Formula, Symmetry, Method, Result
Mg₂MnTiN₄ (magnesium manganese titanium nitride), #10, r2SCAN meta-GGA, mean Bader basin volume (Mg) 4.5 Å³; mean Bader basin volume (Mn) 7.4 Å³; mean Bader basin volume (Ti) 7.0 Å³; mean Bader basin volume (N) 13.0 Å³
Tl₃UBr₆ (thallium uranium bromide), #14, r2SCAN+U, energy above hull 27 meV/atom; density 5.86 g/cm³